Simulation summary

DFT (PBE) run on orthorhombic intermetallic MnFePt₂ (space group Pmmm, #47), [010] axis strained uniaxially by +1.6% finished: length of lattice vector a = 2.760 Å, cell parameter along the b axis = 3.754 Å, c-axis lattice parameter = 5.518 Å, calculated density = 14.55 g/cm3, mean nearest-neighbor separation = 2.704 Å, minimum distance from Fe to its nearest neighbors = 2.701 Å